KNbS2 in P63/mmc, hexagonal, (0001) face; r2SCAN meta-GGA; surface energy: 0.56 J/m2
InP2N4 in P-62m, hexagonal, temperature: 300, mass of: In, mass: 24.3; Boltzmann equation in r2SCAN, with In's mass set to 24.3; mean lattice thermal conductivity at 300 K by the Boltzmann equation in r2SCAN, with one element's mass changed: 45.45 W/(m K); lattice thermal conductivity in its best direction at 300 K by the Boltzmann equation in r2SCAN, with one element's mass changed: 58.71 W/(m K); lattice thermal conductivity in its worst direction at 300 K by the Boltzmann equation in r2SCAN, with one element's mass changed: 18.92 W/(m K); ratio of the best direction's lattice thermal conductivity to the worst's at 300 K by the Boltzmann equation in r2SCAN, with one element's mass changed: 3.10; mean lattice thermal conductivity with one isotope of each element at 300 K by the Boltzmann equation in r2SCAN, with one element's mass changed: 45.56 W/(m K); mean width of the phonons, as a share of their frequency, at 300 K by the Boltzmann equation in r2SCAN, with one element's mass changed: 0.59 %
TmGaSi in I41md; r2SCAN meta-GGA; formation energy: -0.66 eV/atom
Sc2TeSe2 in Immm, orthorhombic; r2SCAN+rVV10; net magnetic moment: 0.00 μB/atom
Ca in I4/mmm, tetragonal; r2SCAN meta-GGA; phonon-limited resistivity at 300 K along the best direction in r2SCAN: 9.04 μΩ cm; product of density and phonon-limited resistivity at 300 K: 14.0 μΩ cm g/cm³
TaCuSi in I4/mmm, tetragonal, (114) face; r2SCAN meta-GGA; work function: 4.52 eV
Ca6La6ScAl12Hf6SbO48 in R-3, (10-10) surface; r2SCAN meta-GGA; surface energy: 1.62 J/m2
ThPa2Te3 in Cmcm, orthorhombic, (010) face; r2SCAN+rVV10; surface energy: 0.70 J/m2
CuTi2O5 in C2/c, monoclinic; r2SCAN+U; density: 4.68 g/cm³; energy above competing phases: 57 meV/atom
HfCl2 in P63/mmc, hexagonal, temperature: 300; r2SCAN+rVV10; lattice thermal conductivity along c at 300 K by the Boltzmann equation in r2SCAN: 1.62 W/(m K)
AgCuF5 in C2/c, monoclinic, (100) face; r2SCAN meta-GGA; surface energy: 0.56 J/m2
TlNbI3Br2Cl in P1, triclinic; r2SCAN+rVV10; shear modulus: 5 GPa; Young's modulus: 13 GPa
ScTiB4 in P6/mmm; r2SCAN meta-GGA; density: 4.07 g/cm³; energy above competing phases: 2 meV/atom; cohesive energy: 6.59 eV/atom; states at Fermi level: 0.24 per eV per atom
Ag2TaNbO6 in R3, rhombohedral; r2SCAN with the gap of HSE06, with independent particles; film's extinction coefficient k at 193 nm: 1.32; film's refractive index n at 193 nm: 2.42
SiC in P6cc, hexagonal; r2SCAN meta-GGA; static dielectric constant: 8.5; vs measured: SiC (6H, P63mc): static permittivity 9.66 (300 K)
Rb3Ca2VW2O12 in C2/c; r2SCAN meta-GGA; volume: 18.8 Å³/atom